DFT results

Ca3Co2O6 in R-3c
functional: r2SCAN
formation enthalpy: -2.37 eV atom⁻¹

ZnTiN2 in Cm, no. 8
functional: r2SCANh
formation enthalpy: -1.05 eV atom⁻¹

GaSe3 in P-1, no. 2
functional: HSE06
formation enthalpy: -0.41 eV atom⁻¹

Cu2ZnO4 in I41/a
functional: r2SCAN+U
formation enthalpy: -0.94 eV atom⁻¹

Na4TeO5 in I4, no. 79
functional: r2SCAN
formation enthalpy: -1.66 eV atom⁻¹

Mg2AlB4O in P-3m1
functional: r2SCAN
formation enthalpy: -0.88 eV atom⁻¹

YSc3Tc8 in P3m1
functional: r2SCAN
formation enthalpy: -0.28 eV atom⁻¹

Ag3AsS4 in I-42m
functional: HSE06
formation enthalpy: -0.16 eV atom⁻¹

CaScTaNbO3N3 in R3, no. 146
functional: HSE06
formation enthalpy: -2.19 eV atom⁻¹

Th3Sb4 in I-43d, no. 220
functional: r2SCANh
formation enthalpy: -1.19 eV atom⁻¹

LaNF in C2/m, no. 12
functional: r2SCAN
formation enthalpy: -2.71 eV atom⁻¹

KBaBiWO6 in P2_1/m, no. 11
functional: r2SCAN
formation enthalpy: -2.32 eV atom⁻¹